Al18 Au1 Ba5 Pt1 (space group Cm) by DFT-r2SCAN → net magnetic moment 0.00 μB per atom
Rh1 Se3 Tl1 Zn1 (space group R3m) by DFT-r2SCAN → net magnetic moment 0.00 μB per atom
Nb3 O6 Ti1 (space group R-3) by DFT-r2SCAN → net magnetic moment 0.00 μB per atom
N3 Sc3 Zr1 (space group I-43m) by DFT-r2SCAN → net magnetic moment 0.00 μB per atom
K1 Nb1 S4 Sc2 (space group P2/c) by DFT-r2SCAN → net magnetic moment 0.00 μB per atom
Cu1 Te3 Y4 (space group Pm-3m) by r2SCAN+rVV10 → net magnetic moment 0.18 μB per atom
Ac4 Cd1 P4 Te1 (space group P3m1) by DFT-r2SCAN → net magnetic moment 0.00 μB per atom
Au1 Nb2 Pd3 Te12 (space group Pm) by r2SCAN+rVV10 → net magnetic moment 0.00 μB per atom
VO2 (space group P63/mmc) by r2SCAN+rVV10 (remark: the magnetic order is undecided) → net magnetic moment 0.28 μB per atom
Ga1 In1 K2 Te4 (space group I-42m) by r2SCAN+rVV10 → net magnetic moment 0.00 μB per atom
Bi2 Mn1 Se4 (space group C2/m) by r2SCAN+rVV10 → net magnetic moment 0.00 μB per atom
B15 Cr16 Si1 (space group Amm2) by DFT-PBEsol → net magnetic moment 0.00 μB per atom
Co1 Ge1 Te1 (space group Pc) by DFT-r2SCAN → net magnetic moment 0.00 μB per atom
N9 Sc5 Zn6 (space group P-3m1) by DFT-r2SCAN → net magnetic moment 0.00 μB per atom
C1 N1 Th2 (space group R-3m) by r2SCAN+rVV10 → net magnetic moment 0.00 μB per atom
Fe1 Mg6 Ni1 O8 (space group Immm) by r2SCAN+U → net magnetic moment 0.00 μB per atom
BeSiP2 (space group Pna21) by r2SCAN+rVV10 → net magnetic moment 0.00 μB per atom
TaO(AsO4) (space group P4/n) by DFT-HSE06 → net magnetic moment 0.00 μB per atom
Cd8 Mg7 P32 Si16 Sn1 (space group P-4) by r2SCANh → net magnetic moment 0.00 μB per atom
K1 Li1 O1 (space group P4/nmm) by DFT-HSE06 → net magnetic moment 0.00 μB per atom
InTeI (space group Pmn21) by r2SCAN+rVV10 → net magnetic moment 0.00 μB per atom
Cl1 Ga1 S1 (space group P-3m1) by optB86b-vdW → net magnetic moment 0.00 μB per atom
CaNb4O11 (space group P6322) by DFT-r2SCAN → net magnetic moment 0.00 μB per atom
Ta2FeAl3 (space group R-3m) by DFT-r2SCAN → net magnetic moment 0.42 μB per atom